First-principles data

At the HSE06 level, a Mg dopant on an In site in Ag$_{6}$InAl (R-3, #148) (1 in every 4 substituted) (remark: doubtful) shows an energy of substitution of -0.24 eV.

According to PET-OMAD-S (machine-learned potential), a Sn dopant on an In site (site 1 of 3) in PdIn$_{6}$ (P4/mmm, #123) (1 in every 24 substituted) (remark: doubtful: it relaxed to a cell whose proportions differ from the given one's by over 8%) has an energy of substitution of 0.11 eV.

According to PBEsol, S substituting for Br in HfCl2Br2 (P2/c) (1 in 12) (remark: doubtful: it includes the strain energy of another functional's geometry) has an energy of substitution of 2.44 eV.

According to r2SCAN+SOC, a Ge dopant on a Cu site in B2 PdCu (Pm-3m, #221) (1 in every 16 substituted) has an energy of substitution of -1.87 eV.

At the HSE06 level, Bi substituting for Te in Ag5PO4Te (P4/nmm) (1 in 4) (remark: doubtful: it includes the strain energy of another functional's geometry) shows an energy of substitution of 1.44 eV.

At the MACE-MPA-0 (machine-learned potential) level, a Ga dopant on a B site in YbB$_{2}$ (P6/mmm, #191) (1 in every 36 substituted) (remark: doubtful: it relaxed to a cell whose proportions differ from the given one's by over 8%) shows an energy of substitution of 1.04 eV.

At the vdW-DF-cx level, Rh substituting for Te in InSiTe3 (P-31m) (1 in 18) (remark: doubtful: it includes the strain energy of another functional's geometry) shows an energy of substitution of 1.89 eV.

According to PET-MAD-S 1.6+D3(BJ) (machine-learned potential), a Mg dopant on a Ga site (next to 4 Sb) in Ga$_{3}$AlAsSb$_{3}$ (Pmm2, #25) (1 in every 12 substituted) has an energy of substitution of 0.32 eV.

According to optB88-vdW, a Si dopant on a Ge site (4-fold site) in La$_{2}$Zn$_{4}$SnGe$_{3}$ (C222, #21) (1 in every 9 substituted) (remark: doubtful: it includes the strain energy of another functional's geometry) has an energy of substitution of 0.37 eV.

According to PET-MAD-S 1.6 (machine-learned potential), an Ir dopant on a Rh site in Nb$_{6}$MnRh (Pm-3, #200) (1 in every 4 substituted) has an energy of substitution of -0.62 eV.

At the TM level, a W dopant on a Nb site in Ta$_{5}$NbRh$_{2}$ (P-4m2, #115) (1 in every 4 substituted) (remark: doubtful: it includes the strain energy of another functional's geometry) shows an energy of substitution of 0.49 eV.

At the BEEF-vdW level, a Ba dopant on a Sr site in SrCuZn$_{3}$ (C2/c, #15) (1 in every 6 substituted) (remark: doubtful: it includes the strain energy of another functional's geometry) shows an energy of substitution of 0.12 eV.

According to HSE06, a Sb dopant on a P site in Cu$_{3}$PSe$_{4}$ (I-42m, #121) (1 in every 5 substituted) (remark: doubtful: it includes the strain energy of another functional's geometry) has an energy of substitution of -0.02 eV.

According to HSE06, a Sn dopant on a Ga site in PdGaAl (I4mm, #107) (1 in every 9 substituted) has an energy of substitution of 0.96 eV.

According to PBEsol, W substituting for Ta (site 2 of 2) in Ta3Ti2VC6 (P-1) (1 in 6) has an energy of substitution of 1.36 eV.

At the vdW-DF2 level, Pb substituting for In (site 2 of 4) in In4Ga3P3Sb4 (P1) (1 in 8) (remark: doubtful: it includes the strain energy of another functional's geometry) shows an energy of substitution of 0.61 eV.

At the rev-vdW-DF2 level, a Nb dopant on a Ta site in HfZrTa$_{2}$Ge$_{2}$ (I4mm, #107) (1 in every 10 substituted) (remark: doubtful: it includes the strain energy of another functional's geometry) shows an energy of substitution of -0.15 eV.

At the BEEF-vdW level, Pd substituting for Pt in NaPt3O4 (Pm-3n) (1 in 12) shows an energy of substitution of -0.06 eV.

According to HSE06, a Mg dopant on a Li site in LiO (P4$_{2}$/mnm, #136) (1 in every 16 substituted) has an energy of substitution of -0.79 eV.

At the MACE-MPA-0 (machine-learned potential) level, a Pb dopant on an In site in MgIn$_{2}$SnAs$_{4}$ (I-42m, #121) (1 in every 10 substituted) shows an energy of substitution of 0.93 eV.

At the HSE06 level, a Bi dopant on a Pd site in L12 VPd$_{3}$ (1 in every 24 substituted) (remark: doubtful: it includes the strain energy of another functional's geometry) shows an energy of substitution of -2.49 eV.

At the r2SCAN level, a C dopant on a N site (site 4 of 4) in YSc$_{4}$GaN$_{6}$ (P2/m, #10) (1 in every 12 substituted) shows an energy of substitution of 4.15 eV.

At the PET-OMat-S (machine-learned potential) level, an As dopant on a P site in Ta$_{4}$CoP (P4/mcc, #124) (1 in every 4 substituted) shows an energy of substitution of 1.22 eV.

At the PBEsol level, an Au dopant on a Ru site in YRuP (P-62m, #189) (1 in every 9 substituted) shows an energy of substitution of 0.60 eV.